With rev-vdW-DF2, we obtain for CoCp2 adsorbed on bare Ta(110) (non-dissociative adsorption, θ = 0.81 nm⁻²) (remark: partly dissociated, with a bond stretched by over 18%; at best metastable, as a reacted form is lower in r2SCAN+rVV10) a shortest bond from adsorbate Co to surface Ta of 2.40 Å.